First-principles data

## AgZnGaTe3 (Cm), at 300 K
r2SCAN+rVV10 results
cubic force at classical thermal amplitudes (% of harmonic): 22
percent of heat-carrying phonon scattering due to four-phonon processes: 26
tunnelling contribution as a percentage of thermal conductivity: 2

## rhombohedral indium sesquioxide, electron carriers
r2SCAN + spin-orbit coupling results
absolute Seebeck coefficient S(T = 600 K) at doping level N = 1e+18 cm⁻³: -372 μV/K
absolute Seebeck coefficient S(T = 600 K) at doping level N = 1e+19 cm⁻³: -186 μV/K
absolute Seebeck coefficient S(T = 600 K) at doping level N = 1e+20 cm⁻³: -58 μV/K

## trigonal Bi2Sr5Te2S6 (P-3m1, No. 164)
r2SCAN and r2SCAN+rVV10 results
largest ω_LO among the polar modes: 290 1/cm

## triclinic Cr2Sr6Li2ON8 (P-1, No. 2), electron carriers
r2SCAN + spin-orbit coupling results
maximum power factor per unit relaxation time (PF/τ) at 300 K: 7.9 ×10¹⁰ W/(m K² s)
maximum power factor per unit relaxation time (PF/τ) at 600 K: 17 ×10¹⁰ W/(m K² s)
maximum power factor per unit relaxation time (PF/τ) at 900 K: 20 ×10¹⁰ W/(m K² s)